Hf1 Lu2 O5 (C2/c), lattice fixed to that of Lu2TiO5; HSE; average distance from each atom to its closest neighbor 2.046 Å; average of the 6 shortest interatomic distances from the Hf site 2.048 Å
Ga5 In2 Sb7 (R3m); MACE-MPA-0+D3(BJ) (machine-learned potential); formation energy -0.08 eV/atom
O2 S1 (P42/mbc); HSE06+D3(BJ); calculated min. direct gap 6.114 eV
K2Na2TiTe4 (C222), +1% biaxial strain in the (100) plane; MACE-MPA-0+D3(BJ) (machine-learned potential) (remark: without LO-TO splitting); highest phonon wavenumber at q = 0 (without LO–TO splitting) 290 cm^-1